ωB97M-V//ωB97X-D3(BJ) gives the gas-phase dissociative ionization e⁻ + Hf(tBu)Cl3 → HfCl3⁺ + tBu + 2 e⁻ (remark: not checked against measurements) a thermochemical threshold Eth(0 K) of 10.77 eV.
PBE0-D3(BJ)//ωB97X-D3(BJ) predicts that the gas-phase dissociative electron attachment e⁻ + TeHMe → TeH + CH3⁻ (remark: not checked against measurements) has a thermochemical threshold Eth(0 K) of 2.28 eV.